Simulation summary

SiO2 on 4H-SiC(11-20), Si atom (bonded to 3 C at 1.82 to 1.84 Å; 2.1 Å from the defect's centre; 6.9 Å into the 4H-SiC from the interface) at a C vacancy (charge +2; 6.9 Å into the 4H-SiC from the interface) in a stack | HSE06 (remark: one small model of the interface) | q_IAO(Si) in the ground state: 0.97 e
Si4O5N2/Si(001) stack, Si atom (bonded to 2 O at 1.62 to 1.64 Å and 2 N at 1.70 to 1.78 Å; bonded to the added O; 3.5 Å into the amorphous Si4O5N2 from the interface) at an N dangling bond (backed by two Si) with O in place of the N (charge 0; 3.6 Å into the amorphous Si4O5N2 from the interface) in a stack | HSE06 (remark: one small model of the interface) | q_IAO(Si) in the ground state: 1.65 e
Si3N4/Si(001) stack, Si atom (bonded to 4 N at 1.68 to 1.79 Å; 2.3 Å from the defect's centre; 1.0 Å into the amorphous Si3N4 from the interface) at interstitial H (charge +1; 0.4 Å into the Si from the interface) in a stack | HSE06 (remark: one small model of the interface) | q_IAO(Si) in the ground state: 1.49 e
SiO2/Si(110) stack, Si atom (bonded to 3 O at 1.60 to 1.62 Å and 1 Si at 2.34 Å; bonded to the added O; 1.4 Å into the amorphous SiO2 from the interface) at a Si dangling bond (backed by two O and one Si) with added O (charge -1; 1.8 Å into the amorphous SiO2 from the interface) in a stack | HSE06 (remark: one small model of the interface) | q_IAO(Si) in the ground state: 1.51 e
bilayer of a-Al2O3 on top of a-SiO2, Si atom (bonded to 4 O at 1.61 to 1.66 Å; bonded to the added O; 1.7 Å into the amorphous SiO2 from the interface) at interstitial O (charge -2; 0.4 Å into the amorphous SiO2 from the interface) in a stack | HSE06 (remark: one small model of the interface; includes a wider rearrangement of the stack; atoms move off their sites; a lower structure may be missing) | q_IAO(Si) in the ground state: 1.82 e
interface model of monoclinic HfO2(001) on a-SiO2, Si atom (bonded to 3 O at 1.56 Å; 2.5 Å from the defect's centre; 3.8 Å into the amorphous SiO2 from the interface) at an O vacancy (charge +2; 4.6 Å into the amorphous SiO2 from the interface) in a stack | HSE06 (remark: one small model of the interface) | q_IAO(Si) in the ground state: 1.89 e
Si3N4 on the polar planes of Al0.25Ga0.75N, Si atom (bonded to 4 N at 1.65 to 1.88 Å; 1.8 Å from the defect's centre; 2.9 Å into the amorphous Si3N4 from the interface at the N face (000-1) of Al0.25Ga0.75N) at an N vacancy (charge +3; 2.3 Å into the amorphous Si3N4 from the interface at the N face (000-1) of Al0.25Ga0.75N) in a stack | HSE06 (remark: one small model of the interface; includes a wider rearrangement of the stack; atoms move off their sites; the defect has rebonded away from its first site; a lower structure may be missing) | q_IAO(Si) in the ground state: 1.50 e
Si3N4 capped with SiO2, Si atom (bonded to 3 N at 1.67 to 1.70 Å and 1 Se at 2.72 Å; bonded to the added Se; 5.8 Å into the amorphous Si3N4 from the other interface) at an N dangling bond (backed by two Si) with Se in place of the N (charge +2; 5.3 Å into the amorphous Si3N4 from the interface) in a stack | HSE06 (remark: one small model of the interface) | q_IAO(Si) in the ground state: 1.42 e
a-SiO2 on monolayer MoS2, Si atom (bonded to 3 O at 1.62 to 1.66 Å and 1 Si at 2.35 Å; 1.6 Å from the defect's centre; 3.1 Å into the amorphous SiO2 from the interface) at an O vacancy (charge 0; 1.8 Å into the amorphous SiO2 from the interface) in a stack | HSE06 on HSE06+D3(BJ) geometries (remark: one small model of the interface) | q_IAO(Si) in the ground state: 1.36 e
HfO2/SiO2 dielectric stack on the (001) surface of Si0.75Ge0.25 constrained in plane to the Si lattice constant, Si atom (bonded to 1 H at 1.48 Å, 2 Si at 2.34 to 2.36 Å and 1 Ge at 2.39 Å; bonded to the added H; 1.5 Å into the Si0.75Ge0.25 from the Si0.75Ge0.25/SiO2 interface at the channel's upper face) at a Si vacancy with added 3 H (charge 0; spin moment 1 μB; 2.9 Å into the Si0.75Ge0.25 from the Si0.75Ge0.25/SiO2 interface at the channel's upper face) in a stack | HSE06 (remark: one small model of the interface; the alloy is an ordered stand-in) | q_IAO(Si) in the ground state: -0.06 e
nitrided SiO2 on Si0.75Ge0.25(110) strained to Si, Si atom (bonded to 1 O at 1.64 Å and 3 Si at 2.35 to 2.37 Å; bonded to the added O; 1.1 Å into the Si0.75Ge0.25 from the interface) at an N dangling bond (backed by two Si) with O in place of the N (charge 0; 0.1 Å into the amorphous SiO2 from the interface) in a stack | HSE06 (remark: one small model of the interface) | q_IAO(Si) in the ground state: 0.50 e